Calculated properties

| Crystal | Space group | Case | Method | Result |
|---|---|---|---|---|
| tetragonal zirconium trialuminide | I4/mmm, no. 139 | random vacancies on the Zr sublattice, Al3Zr-type structure, defects on 23% of Zr positions, 5.8 per 100 lattice sites overall | PBEsol | typical Zr–Zr NN distance 3.93 Å; typical interatomic distance from zirconium to the closest aluminum atom 2.80 Å; typical Al–Al NN distance 2.78 Å |
| orthorhombic zirconium disilicide | Cmcm, no. 63 | random vacancies on the Si sublattice, Si-site fraction 4%, overall site fraction 2.9/100 | PBEsol | typical Zr–Zr NN distance 3.51 Å; typical interatomic distance from zirconium to the closest silicon atom 2.68 Å; typical Si–Si NN distance 2.48 Å |